{"formula": "antipolar orthorhombic (Pbca) ZrO2", "case": "clamped to the polar phase's (011) plane at -2% biaxial strain, in its own lowest orientation", "xc": "HSE06 on r2SCAN+rVV10 geometries", "remark": "not checked against measurements", "energy relative to the polar Pca21 film [meV per formula unit]": -13.3}